## orthorhombic Ti2GaGe3 in Amm2, #38
DFT (r2SCAN) results
work of adhesion W_ad on Ru(0001) (r2SCAN): 3.13 J/m²
adhesion-to-cohesion ratio for contact with ruthenium (0001) at the r²SCAN level: 0.556

## monoclinic MgZr4O9 in C2/m, #12
DFT (r2SCAN) results
work of adhesion W_ad on Ru(0001) (r2SCAN): 0.97 J/m²

## orthorhombic Nb3B4 in Immm, #71
DFT (r2SCAN) results
work of adhesion W_ad on Ru(0001) (r2SCAN): 4.36 J/m²
adhesion-to-cohesion ratio for contact with ruthenium (0001) at the r²SCAN level: 0.774